Task: estimate the DD-RSH-CAM result for a fluorine dopant on a carbon site in zinc-blende SiC (remark: further charges may be stable).
Answer: emission linewidth at 300 K for electron capture by the +3 charge state 0.29 eV

Task: estimate the r2SCAN with HSE06 band edges result for a sulfur-on-boron antisite defect in NaBS2 in R-3c.
Answer: emission linewidth at 300 K for electron capture by the 0 charge state 0.55 eV

Task: estimate the r2SCAN with HSE06 band edges result for a samarium dopant on a magnesium site in kotoite-type Mg3(BO3)2 (Wyckoff 4f, x = 0, y = 0.5, z = 0.19) (remark: further charges may be stable).
Answer: luminescence band width at 300 K for capture of a hole by the defect with charge -1 1.10 eV

Q: What does r2SCAN with HSE06 band edges give for the zirconium self-interstitial in ordered Hf0.25Zr0.75O2 in I-42m (remark: further charges may be stable)?
A: The luminescence band width at 300 K for capture of a hole by the defect with charge +2 is 0.51 eV.

Task: estimate the r2SCAN+rVV10 with HSE06 band edges result for a fluorine-on-sulfur antisite defect in AsSF in P2_1/m.
Answer: luminescence band width at 300 K for capture of a hole by the defect with charge -1 0.48 eV

Task: estimate the r2SCAN with HSE06 band edges result for a chlorine dopant on an oxygen site in hexagonal perovskite BaNiO3 (remark: further charges may be stable).
Answer: luminescence band width at 300 K for capture of a hole by the defect with charge 0 0.48 eV

Q: What does r2SCAN+rVV10 with HSE06 band edges give for a nickel dopant on a molybdenum site in MoO3-II?
A: The emission linewidth at 300 K for electron capture by the +1 charge state is 0.59 eV.

Task: estimate the r2SCAN with HSE06 band edges result for a cobalt dopant on a calcium site in strontium calcium sulfide SrCa5S6 in C2/m (Wyckoff position 4h (0, 0.17, 0.5)).
Answer: luminescence band width at 300 K for capture of a hole by the defect with charge -1 0.46 eV

Q: What does r2SCAN with HSE06 band edges give for Ni on Mg's site in Ba2MgGe2O7 in P-421m?
A: The emission linewidth at 300 K for electron capture by the +1 charge state is 0.73 eV.

Task: estimate the r2SCAN+rVV10 with HSE06 band edges result for Ni on Pd's site in PdGeSeS2 in C2/m.
Answer: emission linewidth at 300 K for electron capture by the +1 charge state 0.23 eV

Q: What does r2SCAN with HSE06 band edges give for a calcium vacancy in SrCaNF in R3m?
A: The emission linewidth at 300 K for electron capture by the -1 charge state is 0.46 eV.

Task: estimate the r2SCAN with HSE06 band edges result for the selenium self-interstitial in ordered Cd0.2Zn0.8Se in R3m.
Answer: emission linewidth at 300 K for electron capture by the +1 charge state 0.28 eV